r²SCAN run on monoclinic TaZr₂Li₂N₅ (C2) finished: computed electronic band gap = 0.98 eV
HSE06 run on T2-Al₂MgC₂ finished: computed electronic band gap = 2.50 eV
r²SCAN+rVV10 run on orthorhombic SbO₅As (P2₁2₁2₁), no spin finished: computed electronic band gap = 2.91 eV
r²SCAN run on monoclinic Sc₃S₄ (C2/m) finished: computed electronic band gap = 0.00 eV
r²SCAN run on orthorhombic CoRe₂ScB₃ (Cmcm) finished: computed electronic band gap = 0.00 eV
r²SCAN run on orthorhombic ReWSi (Pnma) finished: computed electronic band gap = 0.00 eV
evGW0 run on HgCdS2 (I-42d) finished: computed electronic band gap = 1.37 eV
HSE06 run on monoclinic Nb₂Sn₄Hf₂O₁₃ (P2₁) finished: computed electronic band gap = 2.24 eV
r²SCAN run on orthorhombic Be₂Cu₂O₅ (Pmna) finished: computed electronic band gap = 0.21 eV
r²SCAN run on monoclinic niobium dioxide (NbO₂) (P2₁/c) finished: computed electronic band gap = 0.00 eV [experiment: NbO2 (I41/a): band gap = 0.88 eV]
G0W0 with spin-orbit coupling run on orthorhombic Sb₂TeS₂ (Pnma) finished: computed electronic band gap = 1.71 eV
HSE06 run on tetragonal BeZnCu₃O₅ (P4₂mc) finished: computed electronic band gap = 2.79 eV